Within DFT (LDA), In3GaSbAs3 (space group Pmm2) (+2% biaxial strain in the (001) plane, other dimensions held) is found to have a total energy per atom referenced to zero strain of 8.604 meV atom⁻¹ and an avg. in-plane stress (+ = tension) of 2.341 GPa.
Within DFT-PBEsol, RuWO5 (space group Amm2) (-1.5% biaxial strain in the (100) plane) (remark: doubtful) is found to have a total energy per atom referenced to zero strain of 10.36 meV atom⁻¹.
BaO6SrTi2 (space group Pm, monoclinic) (+0.8% biaxial strain parallel to (100)) was studied in PET-OMAD-S (machine-learned potential), where its total energy per atom referenced to zero strain equals 0.823 meV atom⁻¹ and its avg. in-plane stress (+ = tension) equals 1.326 GPa.
GeMo2Si5W (space group Cm, monoclinic) (-2.4% axial strain in the [010] direction) was studied in MACE-MPA-0 (machine-learned potential), where its total energy per atom referenced to zero strain equals 12.98 meV atom⁻¹ and its uniaxial normal stress (compression negative) equals -12.67 GPa.